Within HSE06@PBE, a (100)-oriented β-AlGaO₃ surface (11.8 Å thick layer) is found to have an E_vac − E_VBM of 8.5 eV.
Within PET-OMAD-S+D3(BJ) (machine-learned potential), a two-dimensional crystal of BiSbTe₃ (#12) (1L nanosheet) is found to have a cleavage energy of 0.7 J/m².
Within r2SCAN meta-GGA, a (010)-oriented CoNiGeSi surface (#26) (5.9 Å thick layer) is found to have a work function φ of 4.3 eV.
Within DFT (PBE), a (10-10)-oriented Ni₂Ge₃ surface (#164) (7.0 Å thick layer) is found to have a work function φ of 4.4 eV.
The Al_Ga defect in wurtzite GaAs (1 out of 24) was studied in r2SCAN+rVV10 (remark: doubtful: it includes the strain energy of another functional's geometry), where its energy of substitution equals -0.3 eV.
Within DFT (PBE), the (110) surface of inverse Heusler Mn2RuSi (F-43m) (4.0 Å film) (remark: doubtful: it includes the strain energy of another functional's geometry) is found to have a surface energy per unit area of 2.5 J/m².
Within AM05, the Cd_In defect (site 1 of 6) in In₆PAs₃Sb₂ (#156) (1 out of 18) (remark: doubtful) is found to have a total magnetic moment per cell of 0.003 μB and a largest on-site spin moment of 0.000 μB.
Ag substituting for Sn in a sheet of GeSnI4 (25% Ag) was studied in rSCAN, where its calculated widest band gap in the vicinity of the Fermi level equals 2.243 eV and its calculated ε(lowest unoccupied) − ε(highest occupied) equals 0.000 eV.
The Cd_Li defect (site 1 of 2) in ordered Li₀.₈Na₀.₂F (#139) (1 out of 20) was studied in DFT-LDA (remark: doubtful: a missing or small moment may come from starting with too little spin, or none), where its total magnetic moment per cell equals 0.000 μB and its largest on-site spin moment equals 0.000 μB.
a (110)-oriented MnRhP₄ surface (#10) (9.7 Å thick layer) was studied in DFT-LDA, where its work function φ equals 5.3 eV.
a (11-20)-oriented AgGaSeTe surface (#156) (3.8 Å thick layer) was studied in PET-OMat-S (machine-learned potential), where its surface energy per unit area equals -0.2 J/m².
Within DFT (PBE), the I_Se defect in ordered Cd₀.₅Hg₀.₅Se₀.₂₅Te₀.₇₅ (#156) (1 out of 4) (remark: doubtful) is found to have a total magnetic moment per cell of 0.413 μB and a largest on-site spin moment of 0.072 μB.
Within r2SCAN meta-GGA, the (110) surface of HfSnS4 (Imma) (10.3 Å film) is found to have a calculated lowest direct band-gap energy E_dir of 1.437 eV.
Within DFT (PBEsol), the neutral V_N defect (site 5 of 8) in GeSi₂N₄ (#6) (calculated in a cell of 28 atoms) is found to have a calculated widest band gap in the vicinity of the Fermi level of 1.160 eV and a calculated ε(lowest unoccupied) − ε(highest occupied) of 0.000 eV.
Within Stillinger-Weber (force field), Cd₂HgSeTe₂ (#156) is found to have a C44 of 18.31 GPa, a ν_VRH of 0.307, an isotropic aggregate VP of 3.318 km/s, an isotropic aggregate VS of 1.752 km/s and a Debye temperature ΘD from the average sound velocity of 184.1 K.
A two-dimensional crystal of ordered W₀.₅Mo₀.₅Te₂ (#12) (thickness of 2 layers) was studied in HSE06@PBE (remark: doubtful: the step to a band edge, which was taken from another method's bands, may not hold here), where its calculated lowest direct band-gap energy E_dir equals 1.490 eV.
The neutral Si_Zr defect in scheelite-type ZrSiO₄ (24-atom cell, μi = μi(pure element)) was studied in PET-OMat-S (machine-learned potential), where its defect formation energy equals 6.2 eV.
The (100) surface of TiVO4 (I-4m2) (3.8 Å film) was studied in DFT (PBE), where its average nearest-neighbor distance equals 1.819 Å, its height difference between the highest and lowest nuclei in the film equals 2.269 Å and its minimum atomic pair distance r_min equals 1.725 Å.
a (10-10)-oriented cinnabar HgTe surface (11.0 Å thick layer) was studied in DFT-LDA, where its calculated band-gap energy equals 1.0 eV. When bulk HgTe (F-43m) is measured, the band gap is 0.0 eV (300 K).
The Bi_Te defect in ordered SnS₁.₅Te₀.₅ (#166) (1 out of 4) was studied in DFT (PBEsol) (remark: doubtful: the moment doesn't fit the electron count, so bands are partly filled on this k-mesh), where its total magnetic moment per cell equals 0.519 μB and its largest on-site spin moment equals 0.090 μB.
Within DFT (PBE), a (100)-oriented LiGaSSe surface (#31) (9.7 Å thick layer) is found to have a calculated lowest direct band-gap energy E_dir of 2.259 eV.
Within DFT (PBEsol), a (10-10) film of GaSb (about 11 Å thick, with As for the outermost Sb) is found to have an E_vac − E_VBM of 4.8 eV.
TaMoS₂Se₂ (#6) was studied in PBE+D3(BJ), where its formation energy per atom equals -0.9 eV per atom.
A neutral N vacancy (site 3 of 4) in alpha-Si3N4 (P31c) (28-atom cell, N-rich) was studied in PET-OMat-S (machine-learned potential), where its defect formation energy equals 5.0 eV.